DFT results

[rev-vdW-DF2//r2SCAN+rVV10] HfCp2Me2 adsorbed on dried amorphous SiO2, with strained, exposed Si and 1.4 free OH per nm², coverage 0.69 per nm², intact (remark: the same calculation in r2SCAN+rVV10 missed its lab check; one small patch, and a learned potential made the glass; the surface is metastable, as it has a lower form; at best metastable, as a reacted form is lower in r2SCAN+rVV10): adsorption energy (negative if bound) = -1.20 eV
[r2SCAN+rVV10] O3 adsorbed on a β-Si3N4(0001) surface terminated with 6.0 NH2 nm⁻² and 6.0 NH nm⁻², coverage 0.67 per nm², intact (remark: not checked against measurements; the gap nearly closes, so it's sensitive to the cell and method; at best metastable, as a reacted form is lower in r2SCAN+rVV10): adsorption energy (negative if bound) = -0.62 eV
[r2SCAN+rVV10] Zr(NEtMe)4 adsorbed on Ru(0001), with a full layer of H in fcc hollows, coverage 0.63 per nm², intact (remark: not checked against measurements): adsorption energy (negative if bound) = -1.20 eV
[r2SCAN+rVV10] SiH2(NHtBu)2 adsorbed on fluorinated α-Al2O3(0001), with 15.3 bridging F per nm², coverage 0.73 per nm², intact (remark: not checked against measurements): adsorption energy (negative if bound) = -0.55 eV